Within transition-state theory on optB88-vdW//r2SCAN+rVV10 (no better than guessing on published processes), the initial uptake of bis(ethylbenzene)molybdenum after the inhibitor acetylacetone (enol) (100 Pa; a layer with a one-molecule gap in each cell wherever it stays) on bare W(110) vs. amorphous Si3N4, NH2 and NH densities 4.3 and 4.3 nm⁻² (p_precursor = 10 Pa) (remark: r2SCAN+rVV10 missed its lab check on sticking probabilities; first steps on ideal surfaces, not a film's selectivity; one patch of a glass that a learned potential made; the slab has a lower form; this approach missed its lab check on selectivity; uptake on Si3N4 is rough) is found to have a log10(R_W(110)/R_Si3N4) for uptake at 150 °C of 9.3, a log10(R_W(110)/R_Si3N4) for uptake at 250 °C of 8.9 and a log10(R_W(110)/R_Si3N4) for uptake at 350 °C of 8.5.